First-principles data

Formula, System, Functional, Remark, Result
amorphous SiO₂ with 4.1×10¹⁴ OH/cm², "reaction O-H* + TiI4 → O-TiI3* + HI at a full inhibitor layer of (dimethylamino)trimethylsilane (bound by SiMe3(NMe2) + H* → SiC3H9* + C2H7N; 2.8 per nm²), supercell area 1.45 nm², p_gas = 10 Pa", transition-state theory on optB88-vdW//r²SCAN+rVV10, not checked against measurements; one patch of a glass that a learned potential made; the slab has a lower form; with estimated vibrations, "common logarithm of the net per-site reaction rate in s⁻¹ at 250 °C, competition from other reactions ignored -19.6; common logarithm of the net per-site reaction rate in s⁻¹ at 400 °C, competition from other reactions ignored -15.7; common logarithm of the net per-site reaction rate in s⁻¹ at 550 °C, competition from other reactions ignored -13.2"
"hydroxylated monoclinic HfO2(-111), with 2.3 terminal OH and 2.3 bridging OH per nm²", "reaction C4H9S* + H* → BuSH at a full inhibitor layer of butanethiol (bound by BuSH + OH* → C4H9S* + H2O; 3.8 per nm²), 1.31 nm² cell", transition-state theory on r²SCAN+rVV10, this method missed its lab check on layers' densities and losses; the loss may only thin the layer; the saddle may be that of another motion, "common logarithm of the net per-site reaction rate in s⁻¹ at 150 °C, competition from other reactions ignored -3.0; common logarithm of the net per-site reaction rate in s⁻¹ at 250 °C, competition from other reactions ignored 1.1; common logarithm of the net per-site reaction rate in s⁻¹ at 350 °C, competition from other reactions ignored 3.8; common logarithm of the net per-site reaction rate in s⁻¹ at 450 °C, competition from other reactions ignored 5.8"
pristine TiN(100), "(cyclopentadienyl)indium adsorbed on a full inhibitor layer of butanethiol (bound by BuSH → C4H9S* + ½ H2; 5.6 per nm²), slab cell with a surface area of 1.78 nm²", optB88-vdW//r²SCAN+rVV10, not checked against measurements; the reference layer relaxed to a lower form, molecular ΔE_ads (negative for binding) -0.35 eV
bare Cu(111) surface, "reaction Ru(dmpd)2 → Ru(dmpd)* + dmpd* (Ru(dmpd)2 = bis(2,4-dimethylpentadienyl)ruthenium) at a full inhibitor layer of aniline (bound by aniline → C6H6N* + ½ H2; 5.4 per nm²), less one molecule per cell,, slab cell with a surface area of 1.48 nm²", rev-vdW-DF2//r²SCAN+rVV10, "not checked against measurements; a surface atom is drawn up, over an unknown barrier; from a constrained structure, not a true saddle; the inhibitors move aside, over an unknown barrier", "ETS relative to the separated reactants 2.95 eV; activation barrier from the adsorbed state 3.47 eV; transition-state energy difference between the inhibited and uninhibited surfaces (inhibited − uninhibited, each at its best site) 2.05 eV"
bare Ru(0001) surface, "reaction [C4H6O2]H* + RuO4 → [C4H6O2]ORuO2(OH)* at a full inhibitor layer of butanoic acid (bound by nPrCOOH → C4H7O2* + ½ H2; 6.3 per nm²), supercell area 1.57 nm², p_gas = 10 Pa", transition-state theory on rev-vdW-DF2//r²SCAN+rVV10, "not checked against measurements; an unconfirmed saddle; the adsorbed precursor is ionized, so this holds only at about one per cell; with estimated vibrations", kB T² d ln k/dT for the reaction from the adsorbed state at 250 °C 1.30 eV; log10(k/s⁻¹) from the adsorbed state at 250 °C -1.7
bare W(110) surface, "reaction [C8H17S]* + MoCl5 → Cl* + [C8H17S]MoCl4 at a full inhibitor layer of 1-octanethiol (bound by OctSH → C8H17S* + ½ H2; 6.1 per nm²), supercell area 1.48 nm², p_gas = 10 Pa", transition-state theory on r²SCAN+rVV10, not checked against measurements; other bonds change too; the separated products may be too high; with estimated vibrations, activation energy from the local Arrhenius slope for gaseous product desorption at 400 °C 1.31 eV; log10 of the frequency factor for desorption of the gaseous product in s⁻¹ at 400 °C 20.8; log10 of the desorption rate constant of the gaseous product in s⁻¹ at 400 °C 11.1